Simulation summary

With r2SCAN+rVV10, we obtain for an unsupported 2-cation-layer slab model of the rutile (P42/mnm) TiO₂ (110) surface (no adsorbates) (remark: not checked against measurements; the k-mesh can miss a band edge) an average bulk-based EA of the two surfaces of 4.93 eV.

Calculations on an unsupported 5-cation-layer Hf₀.₅Zr₀.₅O₂ (-111) slab cleaved from the monoclinic P21/c phase (alternating Hf and Zr planes, bare surfaces) with r2SCAN+rVV10 (remark: not checked against measurements; the k-mesh can miss a band edge) yield an average bulk-based EA of the two surfaces of 2.95 eV.